NbWS2Se2 in No. 164 by LDA (VWN) → near-Fermi-level density of states (DOS, window half-width ≈ 0.4 eV) 0.389 states/eV per atom
Se in Cmme, at 4.5 GPa by r2SCAN+rVV10 (remark: doubtful: the cell's symmetry or starting geometry may have kept it from a lower structure) → near-Fermi-level density of states (DOS, window half-width ≈ 0.4 eV) 0.529 states/eV per atom
Ag3AlF8 in No. 21, +1% axial strain in the [100] direction by GGA-PBEsol → near-Fermi-level density of states (DOS, window half-width ≈ 0.4 eV) 0.510 states/eV per atom, E(ε) − E(0) -0.010 meV per atom, σ (uniaxial, tension positive) 0.263 GPa
TaHfC2 in No. 12, at the lattice parameters of TaNbC2 by r²SCAN → near-Fermi-level density of states (DOS, window half-width ≈ 0.4 eV) 0.247 states/eV per atom